First-principles data

Crystal	Method	Energy of the triplet relative to the quintet [kJ/mol]
gaseous NiOCl2	r2SCAN-D4//ωB97X-D3(BJ)	8.6